Computed values

In₃AsSb₂ (I4/mmm) / SevenNet-0 (machine-learned potential) / average volume per atom 27.2 Å³ per atom
SnSe (Cmcm), -1.5% uniaxial strain along [100], other dimensions held / optB88-vdW / average electron effective mass 0.23 m_0